HISS run on amorphous InGaZnO4 with one O atom replaced by N, at an O site originally bonded to Zn at 1.96 Å, In at 2.03 Å, In at 2.08 Å (remark: a learned potential made the glass; not checked against measurements, and a related check on crystals missed; a single hole may be bound too weakly; one site in one model) finished: donor ionization energy (+/0) = 2.06 eV, trap depth Ec − Et (0/-) = 0.40 eV, trap level Et − Ev (+/0) = 1.21 eV, acceptor ionization energy (0/-) = 2.87 eV
DD-PBE0 run on interstitial O in amorphous In-Ga oxide (In:Ga = 1:2), at a site where it rests at charge 0 as a peroxide ion, with O bonded to Ga at 1.88 Å, Ga at 2.12 Å, and O bonded to Ga at 2.00 Å, Ga at 2.01 Å (remark: a learned potential made the glass; not checked against measurements, and a related check on crystals missed; one site in one model; includes a lasting rearrangement of the glass) finished: trap depth Ec − Et (0/2-) = 1.95 eV, trap level Et − Ev (0/2-) = 2.11 eV
DFT (r2SCAN) run on N on O's site in amorphous In-Ga-Zn oxide (In:Ga:Zn = 4:2:3), at an O site originally bonded to Ga at 1.88 Å, Zn at 2.05 Å, Zn at 2.06 Å, In at 2.41 Å (remark: a learned potential made the glass; not checked against measurements, and a related check on crystals missed; the RPA puts such levels lower in energy; one site in one model) finished: trap depth Ec − Et (+/-) = 0.99 eV
HISS run on interstitial O in amorphous In-Ga oxide (In:Ga = 3:1), at a site where it rests at charge 0 as a peroxide ion, with O bonded to In at 2.12 Å, In at 2.24 Å, and O bonded to In at 2.20 Å, In at 2.28 Å (remark: a learned potential made the glass; not checked against measurements, and a related check on crystals missed; a single hole may be bound too weakly; one site in one model) finished: trap depth Ec − Et (0/-) = 0.40 eV, trap depth Ec − Et (-/2-) = 1.39 eV, acceptor ionization energy (0/-) = 2.79 eV, trap level Et − Ev (-/2-) = 1.79 eV